Calculated properties

Co4LiGaGe2 (P4/mmm, no. 123)
functional: PBEsol+DMFT
largest screened d-shell local moment in the paramagnetic phase: 0.192 Bohr magnetons
instantaneous d-shell moment (maximum over sites): 1.363 Bohr magnetons
quasiparticle mass enhancement 1/Z: 1.471

FeNi2Te4 (C2/m, no. 12), biaxial ε∥ = +0.5%, (100) plane
functional: PBEsol+DMFT
largest screened d-shell local moment in the paramagnetic phase: 0.583 Bohr magnetons
instantaneous d-shell moment (maximum over sites): 1.762 Bohr magnetons
quasiparticle mass enhancement 1/Z: 1.445

NiAgBr6 (C2/m, no. 12), at the lattice parameters of PdAgBr6
functional: PBEsol+DMFT
largest screened d-shell local moment in the paramagnetic phase: 0.304 Bohr magnetons
instantaneous d-shell moment (maximum over sites): 1.038 Bohr magnetons
quasiparticle mass enhancement 1/Z: 1.215

Fe7GaAl4 (P-3m1, no. 164)
functional: PBEsol+DMFT
largest screened d-shell local moment in the paramagnetic phase: 1.591 Bohr magnetons
instantaneous d-shell moment (maximum over sites): 2.229 Bohr magnetons

Mn2FePtPd2 (P4mm, no. 99), under uniaxial strain of +3% in the [110] direction
functional: PBEsol+DMFT
remark: not the ground state
largest screened d-shell local moment in the paramagnetic phase: 4.057 Bohr magnetons
instantaneous d-shell moment (maximum over sites): 4.134 Bohr magnetons

RhNiAl2 (Fm-3m, no. 225)
functional: PBEsol+DMFT
largest screened d-shell local moment in the paramagnetic phase: 0.099 Bohr magnetons
instantaneous d-shell moment (maximum over sites): 1.087 Bohr magnetons
quasiparticle mass enhancement 1/Z: 1.184

Ca2Ni6SiC (R-3m)
functional: PBEsol+DMFT
largest screened d-shell local moment in the paramagnetic phase: 0.059 Bohr magnetons
instantaneous d-shell moment (maximum over sites): 0.979 Bohr magnetons
quasiparticle mass enhancement 1/Z: 1.309

Pd3NiSn2Sb6 (R-3, no. 148)
functional: PBEsol+DMFT
largest screened d-shell local moment in the paramagnetic phase: 0.000 Bohr magnetons
instantaneous d-shell moment (maximum over sites): 0.994 Bohr magnetons
quasiparticle mass enhancement 1/Z: 1.018

Ni2Mo3O8 (P63mc, no. 186)
functional: PBEsol+DMFT
remark: doubtful: a label or description may not fit the structure that was computed
largest screened d-shell local moment in the paramagnetic phase: 1.871 Bohr magnetons
instantaneous d-shell moment (maximum over sites): 1.921 Bohr magnetons

Hf2VS2Se4 (Cm), +1% biaxial strain in the (001) plane
functional: PBEsol+DMFT
largest screened d-shell local moment in the paramagnetic phase: 1.223 Bohr magnetons
instantaneous d-shell moment (maximum over sites): 2.011 Bohr magnetons
quasiparticle mass enhancement 1/Z: 2.118

Co5Al4 (I4/mmm, no. 139), biaxially strained by -4.5% in the (001) plane, cell otherwise fixed
functional: PBEsol+DMFT
largest screened d-shell local moment in the paramagnetic phase: 0.305 Bohr magnetons
instantaneous d-shell moment (maximum over sites): 1.384 Bohr magnetons
quasiparticle mass enhancement 1/Z: 1.574

TiW (P4/mmm)
functional: PBEsol+DMFT
largest screened d-shell local moment in the paramagnetic phase: 0.177 Bohr magnetons
instantaneous d-shell moment (maximum over sites): 1.600 Bohr magnetons
quasiparticle mass enhancement 1/Z: 1.079

AgCrRh2 (P4/mmm, no. 123), at the lattice parameters of MgCrRh2
functional: PBEsol+DMFT
largest screened d-shell local moment in the paramagnetic phase: 2.245 Bohr magnetons
instantaneous d-shell moment (maximum over sites): 2.856 Bohr magnetons

ZnZrPd2 (P63/mmc), on the lattice of MgZrPd2
functional: PBEsol+DMFT
largest screened d-shell local moment in the paramagnetic phase: 0.006 Bohr magnetons
instantaneous d-shell moment (maximum over sites): 0.705 Bohr magnetons
quasiparticle mass enhancement 1/Z: 1.005

SmPdGe (Cmcm)
functional: PBEsol+DMFT
largest screened d-shell local moment in the paramagnetic phase: 0.016 Bohr magnetons
instantaneous d-shell moment (maximum over sites): 0.774 Bohr magnetons
quasiparticle mass enhancement 1/Z: 1.011

Fe2Pd5 (C2/c, no. 15), under uniaxial strain of -0.8% in the [010] direction
functional: PBEsol+DMFT
largest screened d-shell local moment in the paramagnetic phase: 2.935 Bohr magnetons
instantaneous d-shell moment (maximum over sites): 3.051 Bohr magnetons

TiCr2S6 (C2/m, no. 12), under uniaxial strain of -0.75% in the [010] direction
functional: PBEsol+DMFT
largest screened d-shell local moment in the paramagnetic phase: 2.513 Bohr magnetons
instantaneous d-shell moment (maximum over sites): 2.921 Bohr magnetons

NbMn4Co (F-43m, no. 216)
functional: PBEsol+DMFT
largest screened d-shell local moment in the paramagnetic phase: 0.452 Bohr magnetons
instantaneous d-shell moment (maximum over sites): 2.037 Bohr magnetons
quasiparticle mass enhancement 1/Z: 1.641

CrCdO6I (P312, no. 149)
functional: PBEsol+DMFT
largest screened d-shell local moment in the paramagnetic phase: 2.907 Bohr magnetons
instantaneous d-shell moment (maximum over sites): 3.062 Bohr magnetons

SrCuMnGe2 (I-4m2, no. 119), under uniaxial strain of +3% in the [001] direction
functional: PBEsol+DMFT
largest screened d-shell local moment in the paramagnetic phase: 3.128 Bohr magnetons
instantaneous d-shell moment (maximum over sites): 3.365 Bohr magnetons

Ir2RhCo4Ni (P4/mmm, no. 123)
functional: PBEsol+DMFT
largest screened d-shell local moment in the paramagnetic phase: 0.499 Bohr magnetons
instantaneous d-shell moment (maximum over sites): 1.580 Bohr magnetons
quasiparticle mass enhancement 1/Z: 1.638

BaScCoO6 (P312), on the lattice of BaScIrO6
functional: PBEsol+DMFT
largest screened d-shell local moment in the paramagnetic phase: 2.015 Bohr magnetons
instantaneous d-shell moment (maximum over sites): 2.497 Bohr magnetons

CaNiBr6 (R-3, no. 148)
functional: PBEsol+DMFT
largest screened d-shell local moment in the paramagnetic phase: 0.007 Bohr magnetons
instantaneous d-shell moment (maximum over sites): 1.105 Bohr magnetons

stannite-type CuMn2InSe4 (I-42m, no. 121), under uniaxial strain of +0.5% in the [110] direction
functional: PBEsol+DMFT
largest screened d-shell local moment in the paramagnetic phase: 4.810 Bohr magnetons
instantaneous d-shell moment (maximum over sites): 4.830 Bohr magnetons